Calculated properties

formula	system	method	mean Z*_⊥(Zn), perpendicular to c [e]	mean Z*_∥(Zn), parallel to c [e]	mean Z*_⊥(Li), perpendicular to c [e]	mean Z*_∥(Li), parallel to c [e]	mean Z*_⊥(Ga), perpendicular to c [e]	mean Z*_∥(Ga), parallel to c [e]
wurtzite ZnO co-doped with Li (16.7% of cation sites) and Ga (16.7% of cation sites)	stress-free, one quasi-random Zn32Li8Ga8O48 cell	r²SCAN+rVV10	2.04	2.09	1.02	1.05	2.76	2.85